compound  space group  expt.  method  result
Cd5Se4Te  I-4m2  -  PET-OMat-S (machine-learned potential)  elastic constant C44 21.19 GPa; VRH Poisson's ratio 0.340; longitudinal acoustic velocity (polycrystalline average) 3.411 km s⁻¹; polycrystalline transverse sound velocity 1.681 km s⁻¹; Debye temperature (elastic) 178.6 K
AlScP₂  R3̄m  -  PET-OMAD-S (machine-learned potential)  elastic constant C44 48.51 GPa; VRH Poisson's ratio 0.289; longitudinal acoustic velocity (polycrystalline average) 7.266 km s⁻¹; polycrystalline transverse sound velocity 3.955 km s⁻¹; Debye temperature (elastic) 509.9 K
wurtzite ZnSe  P63mc  ZnSe (F-43m): longitudinal speed of sound 4.37 km/s, transverse speed of sound 2.46 km/s, Debye temperature 271 K (calorimetric, extrapolated to 0 K); ZnSe (sphalerite, F-43m): Poisson's ratio 0.28 (CVD material)  CHGNet 0.3.0 (machine-learned potential)  elastic constant C44 15.84 GPa; VRH Poisson's ratio 0.333; longitudinal acoustic velocity (polycrystalline average) 3.706 km s⁻¹; polycrystalline transverse sound velocity 1.856 km s⁻¹; Debye temperature (elastic) 215.8 K
Ge4C  I-4m2  -  GFN1-xTB (tight binding)  elastic constant C44 44.90 GPa; VRH Poisson's ratio 0.293; hardness (Vickers, empirical estimate) 6.622 GPa; longitudinal acoustic velocity (polycrystalline average) 5.354 km s⁻¹; polycrystalline transverse sound velocity 2.897 km s⁻¹; Debye temperature (elastic) 359.3 K